First-principles data

| crystal | space group | case | method | remark | γ_surf [J/m^2] | observed |
|---|---|---|---|---|---|---|
| platinum (Pt) | #225 | (001) face, thickness t = 15.9 Å | GGA-PBEsol | doubtful: it includes the strain energy of another functional's geometry | 2.29 | Pt (Fm-3m): mean surface energy = 2.28 J/m² (polycrystal) |
| Ni3S2 | R32 | (0001) surface, 11.7 Å film | PET-OMat-S (machine-learned potential) | - | 1.14 | - |
| ordered NbAs0.5P0.5 | #44 | (010) face, thickness t = 6.8 Å | DFT-LDA | - | 2.80 | - |
| SnSSe | Imma | (110) surface, 8.0 Å film | GGA-PBEsol | - | 0.33 | - |
| NaScHgCd | #99 | (110) face, thickness t = 9.8 Å | DFT-LDA | doubtful: it includes the strain energy of another functional's geometry | 0.87 | - |
| BaCoMnGe2 | Fdd2 | (010) surface, 10.6 Å film | GGA-PBE | doubtful | 1.00 | - |
| ordered TiGe0.5Si1.5 | #5 | (100) face, thickness t = 6.4 Å | MACE-MPA-0 (machine-learned potential) | - | 1.67 | - |
| Cs2PdPt2Se4 | Fmmm | (110) surface, 11.4 Å film | GGA-PBEsol | - | 0.81 | - |
| RuCoPtNi | #99 | (110) face, thickness t = 3.7 Å | SevenNet-0 (machine-learned potential) | - | 1.91 | - |
| AgGaSeTe | P3m1 | (11-20) surface, 9.6 Å film | PBE+D3(BJ) | doubtful: it includes the strain energy of another functional's geometry | 0.11 | - |
| CoCu | #187 | (11-20) face, thickness t = 7.4 Å | GGA-PBE | doubtful: it includes the strain energy of another functional's geometry | 2.42 | - |
| InGa2Al3N6 | #8 | (010) face, thickness t = 9.6 Å | GGA-PBEsol | - | 2.08 | - |
| Fe3CoNi2 | C2/m | (010) surface, 5.4 Å film | GGA-PBEsol | doubtful: it includes the strain energy of another functional's geometry | 3.03 | - |
| PtPdSi2 | #31 | (100) face, thickness t = 5.4 Å | GGA-PBE | - | 1.35 | - |
| cuprite (red copper oxide) | - | (111) face, thickness t = 7.5 Å | GGA-PBE | - | 0.76 | - |
| stishovite (SiO2) | P42/mnm | (100) surface, 10.6 Å film | GGA-PBEsol | - | 1.58 | SiO2 (amorphous): mean surface energy = 0.259 J/m² (296 K, surface enthalpy, dried precipitated silica gel, heat of solution calorimetry) |